DFT results

| Compound | Case | Theory | Remark | Ionization potential [eV] |
|---|---|---|---|---|
| BiSb5Te9 | sheet, +2% uniaxial strain in its plane, at right angles to a shortest lattice vector | LAK | - | 5.21 |
| TaInPCl | atomically thin sheet | DFT-LDA | doubtful | 4.32 |